{"formula": "IrPd3Pt4P", "sg": "Cmcm", "case": "wavelength: 633, thickness: 10", "xc": "DFT-PBEsol", "smallest principal plasma frequency ħω_p [eV]": 2.59, "ratio of the second-largest to the largest principal plasma energy": 0.93, "reflectance R at λ = 633 nm [%]": 69, "negative of the ratio of the real to the imaginary part of the permittivity at 633 nm": 0.50, "L*": 86, "a* (+ red, − green)": 0.00}
{"formula": "Li2PtSn", "sg": "F-43m", "case": "wavelength: 633, thickness: 10", "xc": "DFT-PBE", "smallest principal plasma frequency ħω_p [eV]": 7.05, "reflectance R at λ = 633 nm [%]": 83, "negative of the ratio of the real to the imaginary part of the permittivity at 633 nm": 3.11, "L*": 83, "a* (+ red, − green)": 6, "CIELAB b*": 42}